Calculated properties

Q: What does DFT (r2SCAN) give for Al diffusion along the coincidence interface of Ru(0001) with Si-terminated 3C-SiC(111) (matched at 4:3 surface cells, rotated by 30°, SiC strained by 1.4% and 1.4%) (remark: this method missed its lab check; an idealized interface; metastable, as the host can rebuild around the defect)?
A: The energy of interstitial or interstitialcy Al above the most favourable Al configuration there is 3.20 eV.

Q: What does r2SCAN+rVV10 give for a short-circuited TiN(111)/ZrO2(001)/TiN(111) capacitor with a polar Pca2_1 film and Ti-terminated electrodes (8 cation planes thick, rock-salt TiN strained to fit the film, abrupt single-domain model, polarization counted from cubic fluorite, with 1 O removed for each outermost cation at its top interface, at the top electrode) (remark: this method missed its lab check; a band edge is near the Fermi level in r2SCAN+rVV10, so carriers may spill into the film; includes any change in the interface's bonding)?
A: The screening length λ_eff is 0.106 Å.

Q: What does LAK ΔSCF on r2SCAN geometries give for an O atom (neighbours Zn at 1.89 Å (which has 4 O), Zn at 1.94 Å (4 O), Zn at 1.95 Å (4 O)) in amorphous InGaZnO_x (In/Ga/Zn molar ratio 1/1/4) (melt-quench model no. 6, without defects) (remark: not checked against measurements; a learned potential made the glass)?
A: The ΔBE(O 1s) relative to the O mean in the defect-free film is -0.64 eV.

Task: estimate the B3LYP-D4/C-PCM result for the first TS on the Sc–O cleavage pathway for F⁻ attack on the Sc2O3 model cluster Sc(OH)2(H2O)-OSc(OH)2(H2O) in aqueous solution (3 further explicit waters, etchant at 1 mol/L, a path on which the metal first binds the new group; at this point: Sc-F forms).
Answer: imaginary frequency magnitude 114 cm-1 and bond angle between the attacking and departing groups 77 degrees

Task: estimate the PBEsol (partly with r2SCAN force constants) + T-matrix and Boltzmann transport result for a titanium interstitial defect (Ti_i) in 4H-SiC (P63mc) (4H polytype, charge +2, 2 unpaired electrons, no free-carrier scattering, direction-averaged) (remark: the same calculation in r2SCAN missed its lab check on dopants that give free carriers; the defect's scattering is probably a little low; leaves out scattering by the defect's spin or reorientation; from a small supercell, whose images affect the defect strongly; the force constants are rough).
Answer: defect concentration giving ΔκL/κL,0 = −10% at room temperature 5.9e+18 cm^-3 and defect concentration giving ΔκL/κL,0 = −50% at room temperature 8.8e+19 cm^-3

Task: estimate the r2SCAN molecular dynamics result for one impact of a neutral 25 eV H atom on rearranged form of bare β-Si3N4(0001) (incident along the normal, on a line that passes 1.78 Å from N 0.8 Å below the top and 0.46 Å from Si 1.9 Å below the top, slab at 0 K, depths below the host's highest atom, negative above it) (remark: one trajectory, not a mean).
Answer: distance from the impinging particle to its closest neighbor after 5.2 fs of simulation time 0.99 Å, distance from the impinging particle to its closest neighbor after 6.2 fs of simulation time 1.40 Å, distance from the impinging particle to its closest neighbor after 10.2 fs of simulation time 1.41 Å, distance from the impinging particle to its closest neighbor after 15.2 fs of simulation time 1.65 Å, distance from the impinging particle to its closest neighbor after 20 fs of simulation time 1.82 Å and distance from the impinging particle to its closest neighbor after 23.8 fs of simulation time 3.02 Å

Q: What does DFT (r2SCAN) give for an Ru atom inserted into amorphous La2Hf2O7 (q = +4, average of the lowest-energy sites of the cells) (remark: a learned potential made the glass)?
A: The QB(Ru) is 1.69 e and the total spin moment M_tot is 2 Bohr magnetons.

Q: What does binary-encounter-Bethe (BEB) theory on G0W0 levels//ωB97X-D3(BJ) give for gaseous HfF(OH)3 (name: fluorotrihydroxohafnium) (remark: not checked against measurements)?
A: The Maxwellian electron-impact ionization rate coefficient at Te = 2 eV is 1.3e-16 m³/s, the Maxwellian electron-impact ionization rate coefficient at Te = 3 eV is 1.4e-15 m³/s, the Maxwellian electron-impact ionization rate coefficient at Te = 5 eV is 1.1e-14 m³/s and the Maxwellian electron-impact ionization rate coefficient at Te = 10 eV is 6.6e-14 m³/s.

Task: estimate the HISS result for F-doped amorphous In-Zn-O (one F_O, In:Zn = 1:3) (remark: a learned potential made the glass; not checked against measurements; some sites trap no further electrons; some of its traps are shallow in r2SCAN, and may ionise in a larger cell).
Answer: site-to-site standard deviation of the +1/-1 thermodynamic transition level 0.37 eV

Q: What does DFT (r2SCAN) give for F_O in a-InGaZnO4 (cooling rate 3 K/ps) (threefold O site in the pristine host, with Zn at 1.99 Å and In at 2.03 and 2.05 Å) (remark: a learned potential made the glass; not checked against measurements; one site in one model)?
A: The Fermi level, counted upwards from the conduction band minimum, at which the ion takes two electrons and parts into a neutral O vacancy and a distant ion (charge +1) is 0.48 eV.

Q: What does optB86b-vdW give for a 5-layer MoSe2 slab in AbA CaC AbA BcB CaC registry (site letters run upward through the stack, cations lowercase and anions uppercase) (remark: not checked against measurements)?
A: The lattice constant (fixed at the monolayer value) is 3.291 Å, the potential step ΔV (upper minus lower vacuum) is -104.9 mV and the perpendicular 2D polarization P⊥ (positive from bottom to top) is -0.929 pC/m.

Task: estimate the HSE06 on r2SCAN geometries result for a metal with a share of the trapped electrons at an O vacancy (charge 0) in a-In-Ga-O (cation ratio In:Ga = 2:1) (remark: such values missed their lab check; a learned potential made the glass; some sites may ionize in a larger cell; some sites aren't minima in HSE06; some sites include a lasting rearrangement of the glass).
Answer: magnitude of the ⁷¹Ga quadrupole coupling constant C_Q, averaged over 16 sites where the metal is Ga 17.0 MHz, minimum absolute ⁷¹Ga quadrupolar coupling constant C_Q among 16 sites where that atom is Ga 9.3 MHz, absolute ⁷¹Ga C_Q (highest of 16 sites where that metal is Ga) 31.0 MHz, 1σ spread of the ⁷¹Ga NQCC (C_Q, absolute value) across 16 Ga-occupied sites 5.8 MHz, average absolute C_Q of ⁷¹Ga, 12 sites with 3 O neighbours 16.1 MHz and average absolute C_Q of ⁷¹Ga, 4 sites with 4 O neighbours 19.9 MHz

Task: estimate the LAK on r2SCAN geometries result for an O atom (of a hydroxyl; neighbours Ga at 1.87 Å (which has 4 O), In at 2.17 Å (5 O); H at 0.996 Å; 1.0 Å from the defect) at an O vacancy holding two H (charge +2; as one H on metal and a hydroxyl; the missing O was bonded to 1 Ga and 3 Zn; nearest metals Zn at 1.9 Å, Zn at 2.0 Å, Zn at 2.3 Å, Ga at 3.1 Å and Zn at 3.4 Å) in amorphous InGaZnO_x (In/Ga/Zn molar ratio 2/1/3) (remark: such values missed their lab check; a learned potential made the glass; the sign means little, as η is near 1).
Answer: C_Q(¹⁷O) -4.24 MHz and asymmetry parameter η of the electric field gradient tensor 0.78

Q: What does DFT (r2SCAN) give for an Hf atom inserted into amorphous Zr41Si11N48 (initially placed in the largest voids and relaxed, averaged over sites) (remark: a learned potential made the glass)?
A: The net Bader charge on Hf at the saddle point of the lowest-barrier jump is 1.87 e, the V_Bader(Hf) at the lowest-barrier saddle point is 14.8 Å3, the on-site magnetic moment of hafnium at the saddle point of the lowest-activation-energy hop is 0 Bohr magnetons and the shortest interatomic distance to Hf at the saddle point of the minimum-barrier jump is 2.08 Å.

Q: What does DFT (r2SCAN) give for a Ga atom (bonded to 4 O; 3.74 Å from the defect) at an O vacancy (charge +2; the missing O was bonded to 2 Ga and 1 Zn; nearest metals Ga at 2.0 Å, Zn at 2.5 Å, Zn at 3.1 Å, Ga at 3.2 Å and Zn at 3.4 Å) in amorphous In-Ga-Zn oxide (In:Ga:Zn = 1:3:6) (remark: not checked against measurements; a learned potential made the glass; includes a lasting rearrangement of the glass; without the cell's charged background, about 0.2 eV higher per unit of positive charge; with the core hole its sign may differ)?
A: The initial-state Ga 1s core-level shift (CLS) from the mean Ga binding energy in the defect-free film is 0.22 eV and the initial-state Ga 1s core-level binding energy shift relative to the same atom in the defect-free structure is 0.21 eV.

Q: What does r2SCAN molecular dynamics give for the recoil ejection of Mg from the surface of fluorinated MgO(111), with 13.1 bridging F per nm² (outward kick perpendicular to the surface on the Mg atom (3 Mg-O plus 3 Mg-F surface bonds, 0.96 Å below the top atom), 0.91 nm² supercell at 0 K, one trajectory after 16.58 eV recoil)?
A: The sphere-integrated magnetic moment on the Mg after 37.94 fs is 0.11 Bohr magnetons, the sphere-integrated magnetic moment on the Mg after 45.22 fs is 0.17 Bohr magnetons, the sphere-integrated magnetic moment on the Mg after 55.34 fs is 0.23 Bohr magnetons, the sphere-integrated magnetic moment on the Mg after 66.87 fs is 0.19 Bohr magnetons and the sphere-integrated magnetic moment on the Mg after 77.29 fs is 0.15 Bohr magnetons.

Task: estimate the PBEsol on r2SCAN+rVV10 geometries result for a shorted metal-ferroelectric-metal structure of Pca2_1 HfO2(001) with Mo(110) as top and bottom electrodes (8 cation planes thick, bcc Mo strained to fit the film, abrupt single-domain model, polarization counted from cubic fluorite, polarized from bottom to top, with one O moved from the film's outermost layer into the electrode at the top interface, one per 79 Å², neutral cell) (remark: the same calculation in r2SCAN+rVV10 missed its lab check).
Answer: energy to remove that O from the film and insert it into the electrode 2.42 eV

Q: What does rev-vdW-DF2 give for the reaction Al(CH3)* → Al* + CH3* on Al-terminated NiAl(100) (remark: this method missed its lab check; only an estimate, as no saddle converged)?
A: The activation energy (Ea) relative to the adsorbed reactant state is 0.78 eV.

Task: estimate the RPBE result for Co substituting for Si at the (011) twin boundary in MnP-type NiSi (one solute atom per 0.66 nm²) (remark: not checked against measurements).
Answer: solute-induced change in the work of separation per solute atom in the Rice-Wang model, lowest-energy site on either fracture surface (negative = embrittling) -0.14 eV

Task: estimate the DFT (r2SCAN) result for a carbon–strontium defect pair (C_O–Sr_Hf) in monoclinic HfO2 (charge state -2, at the O site coordinated by 3 Hf at 2.04–2.14 Å).
Answer: 2-atom average of the O net atomic charge (Bader) at 3.0 Å from the defect center -1.33 e, 2-atom average of the O net atomic charge (Bader) at 3.1 Å from the defect center -1.34 e, net atomic charge from Bader analysis for one Hf atom 3.4 Å from the center of the defect 2.58 e, net atomic charge from Bader analysis for one O atom 3.5 Å from the center of the defect -1.36 e and 2-atom average of the O net atomic charge (Bader) at 3.9 Å from the defect center -1.35 e

Task: estimate the LAK on r2SCAN geometries result for an O atom (bonded to 1 Ga and 2 Zn at 1.83 to 1.98 Å) in amorphous Ga-Zn oxide (Ga:Zn = 1:1) (defect-free, quenched sample 3) (remark: such values missed their lab check; a learned potential made the glass).
Answer: C_Q(¹⁷O) 3.04 MHz

Q: What does DD-r2SCAN give for technetium incorporated on the silicon sublattice (Tc_Si) in α-quartz SiO2 (P3221) (overall spin moment 1 μB when the defect charge is +2, 2 μB when it is +1) (remark: such barriers missed their lab check, and real ones can be far lower)?
A: The ΔEb for hole capture, q = +1 (classical, from potential energy curves along the configuration coordinate) is 0.06 eV and the Marcus activation energy for hole capture by the defect in charge state +1 is 0.03 eV.

Q: What does DFT (r2SCAN) give for Rh self-diffusion along the coincidence interface of Rh(111) with N-terminated wurtzite AlN(000-1) (coincidence-site match of 4:3 surface cells, θ = 30°, AlN strain -0.1%, -0.1%) (remark: this method missed its lab check; an idealized interface)?
A: The V_Rh formation energy is 0.47 eV.

Task: estimate the HSE06-D3(BJ)//r2SCAN+rVV10 result for the etch step (*Ge)(*GeH)Ge(OH)2 + H2O(g) + H2O(g) → (*GeH)Ge(OH)3 + *GeH + H2O(g) (H2O breaking the Ge-Ge back bond, with a second H2O as the proton's relay; once the site has reacted with 1 H2O) on Ge(110) with a single hydrogen atom chemisorbed on each first-layer germanium atom (computational cell spanning 1.36 nm² in the surface plane) (remark: its k-points omit Γ, so the gap may be too wide).
Answer: theoretical HOMO–LUMO gap of the thin slab before the step, including surface states 2.39 eV, vacuum-referenced highest occupied eigenvalue of the slab prior to the step -5.19 eV, position of the slab's lowest empty level prior to reaction, with the vacuum level set to zero -2.81 eV, theoretical Eg (thin slab with surface states, after the step, any gaseous product desorbed) 2.48 eV, highest occupied energy level of the slab relative to vacuum after the reaction step and removal of any gaseous product -5.38 eV and E_LUMO of the reacted slab (E_vac = 0, any gas product removed) -2.90 eV

Q: What does PBE0-D3(BJ)//ωB97X-D3(BJ) give for the gas-phase dissociative ionization e⁻ + HfCl(NMe2) → HfCl + NMe2⁺ (rearranged) + 2 e⁻ (remark: not checked against measurements; the spin-orbit correction may lower a closed shell slightly too much)?
A: The thermodynamic energy threshold E_thr at 0 K is 9.89 eV.

Q: What does r2SCAN ΔSCF on HSE06 geometries give for a Si atom (bonded to 1 H at 1.48 Å, 2 O at 1.64 to 1.65 Å and 1 Si at 2.31 Å; bonded to the added H; 0.2 Å into the Si0.75Ge0.25 from the interface) at interstitial H (charge 0; spin moment 1 μB; 0.6 Å into the amorphous SiO2 from the interface) in a stack of SiO2 on Si0.75Ge0.25(001) strained to Si (remark: atoms' shifts narrowly missed their lab check; one small model of the interface; the alloy is an ordered stand-in; the mean of any spin-split line; includes a wider rearrangement of the stack; the frozen core made Si's shifts 12% too large in test molecules)?
A: The change in the same atom's Si 2p binding energy on introducing the defect is -0.26 eV.

Q: What does r2SCAN+rVV10//rev-vdW-DF2 give for the TiSi(210) surface reaction SiHI2* → SiHI* + I* (Si-terminated slab, cell edges b < c < a) (remark: the same calculation in rev-vdW-DF2 missed its lab check; a bond is so stretched that an adsorbate may be little more than its pieces; no saddle, as the path falls straight to the products)?
A: The ΔE_max of the proposed path vs. adsorbed reactant is 0.03 eV.

Task: estimate the r2SCAN+rVV10 result for a substrate-free cubic CeO2 film (Fm-3m fluorite phase, (111) orientation, 5 cation layers) (lateral cell dimensions optimized, as-cut areas used, no adsorbates) (remark: not checked against measurements).
Answer: cation-plane spacing d(1–2), numbered from the outermost plane, mean of top and bottom 3.172 Å and cation-plane spacing d(2–3), numbered from the outermost plane, mean of top and bottom 3.193 Å

Q: What does rev-vdW-DF2 give for a cluster of 3 Nb atoms on the 2×1-reconstructed Si(100) surface with one H adsorbed on each dimer atom (minimum-energy geometry found, adsorbate–surface reaction allowed) (remark: the same calculation in r2SCAN+rVV10 missed its lab check; an atom lies within the surface; includes the cost of raising sunken adatoms to the surface; it reacts with the surface, and a lower structure may well be missing)?
A: The Eb/n relative to isolated adatoms (positive = attractive) is 1.24 eV.

Q: What does r2SCAN+rVV10//rev-vdW-DF2 give for the reaction Cu(Me-amd)* → Cu* + Me-amd* on Al-terminated θ-CuAl2(001) precovered with 16.4 H per nm² (1.46 nm² cell, Me-amd: N,N'-dimethylacetamidinate) (remark: the same calculation in rev-vdW-DF2 missed its lab check on clean surfaces' barriers; the saddle has no imaginary mode on a rigid slab; the surface itself rearranges; the layer rearranges into a higher form than its reference, and a lower one may exist; the search may have missed a lower arrangement of the layer; may include a further rebuilding of the surface; the clean surface was searched harder than the layer)?
A: The transition-state energy relative to that on the clean surface, both referenced to the gas phase is -0.36 eV.

Q: What does hybrid DFT (HSE06) give for yttrium incorporated on the titanium sublattice (Y_Ti) in cubic SrTiO3 (Pm-3m) (chemical potentials referenced to the elemental phases) (remark: a hybrid suits this metal reservoir poorly; not checked against measurements)?
A: The ΔEf(q = +1) with the Fermi energy at the VBM is 2.32 eV.

Q: What does LAK on r2SCAN geometries give for an O atom (bonded to 2 Ga and 1 Zn at 1.84 to 1.95 Å) in amorphous InGaZnO_x (In/Ga/Zn molar ratio 2/3/1) (melt-quench model no. 3, without defects) (remark: such values missed their lab check; a learned potential made the glass)?
A: The C_Q(¹⁷O) is 4.57 MHz.